First-principles data

formula & system & theory & remark & lowest-formation-energy charge state with the Fermi level at the valence band edge of amorphous ZrO$_2$ [e] & thermodynamically stable charge state for E$_F$ at the a-ZrO$_2$ CBM [e] \\
\hline
V_O near the a-ZrO$_2$/a-Al$_2$O$_3$ interface & at a depth of 5.2 Å in amorphous Al$_2$O$_3$ from interface 1, 3-fold coordinated by Al & HSE06 & one site in one model; shallow levels aren't counted; a nearby site is lower; a lower state of another sort isn't counted; a lower structure may be missing & 2 & 0.00 \\